Task: estimate the PBEsol result for hexagonal SnRu₄N₂O [P6̄m2].
Answer: minimum optical phonon frequency ω_min at the Γ point (imaginary modes negative) -80.84 cm-1

Task: estimate the MACE-MPA-0 (machine-learned potential) result for orthorhombic Ge₃N₂O₃ [Cmcm].
Answer: B0 142 GPa

Task: estimate the HSE06 result for tetragonal Zn₃Hf [I4/mmm].
Answer: electronic density of states near the Fermi level (within about 0.4 eV) 0.256 states/eV per atom and highest Gamma-point phonon wavenumber of the calculated cell 208.9 cm-1

Task: estimate the PBEsol result for cubic CoCa₄ [Pm3̄m].
Answer: cell volume per atom 32.2 Å³/atom

Task: estimate the SevenNet-l3i5 (machine-learned potential) result for Zr3CN [R-3] (remark: without LO-TO splitting).
Answer: highest-frequency Γ mode without LO–TO splitting 539 cm-1

Task: estimate the HSE06 result for AgGa3As2Se2 [P-4m2] (+2.4% biaxial strain in the (110) plane).
Answer: minimum optical phonon frequency ω_min at the Γ point (imaginary modes negative) 35.76 cm-1

Task: estimate the r2SCAN result for monoclinic Cd₂ZnPt₆Rh₃ [C2/m].
Answer: calculated band gap Eg 0.00 eV

Q: What does HSEsol+SOC give for Mg2AsP3 [C2]?
A: The average electron effective mass is 0.19 m_e.

Task: estimate the r2SCAN result for monoclinic FeCaOTe [P2₁/m].
Answer: average Te-site bond length (2 nearest neighbors) 3.067 Å

Task: estimate the rev-vdW-DF2 result for orthorhombic Zn₂Pt₂IrNiTa₂ [C222] (biaxial ε∥ = -1.6%, (001) plane).
Answer: calculated band gap Eg 0.00 eV

Q: What does PBEsol give for rhombohedral Ba₂NF [R3̄m]?
A: The minimum optical phonon frequency ω_min at the Γ point (imaginary modes negative) is 41.93 cm-1.

Task: estimate the PET-OMat-S (machine-learned potential) result for In5GaP5As [P3m1] (+2% biaxial strain in the (11-20) plane).
Answer: strain-induced change in total energy 7.705 meV per atom and average of the two in-plane principal stresses (tension taken as positive) 2.310 GPa

Q: What does PBEsol give for Ac2Lu2Te3S3 [Cm]?
A: The highest Gamma-point phonon wavenumber of the calculated cell is 295.8 cm-1 and the energy of mixing ΔE_mix (reference states: AcLuS₃ and AcLuTe₃, both in space group Cmcm) is 40.98 meV per atom.

Q: What does HSE06 give for orthorhombic ZnPb₂SSe₂ [Imm2]?
A: The calculated lowest direct band-gap energy E_dir is 2.018 eV.

Q: What does PBEsol give for tetragonal Li₂O [P4₂/mnm] (biaxial ε∥ = -3.6%, (110) plane)?
A: The strain-induced change in total energy is 18.28 meV per atom and the average of the two in-plane principal stresses (tension taken as positive) is -8.589 GPa.

Task: estimate the PBEsol result for Ir4Bi4Se3S [R3].
Answer: B0 137 GPa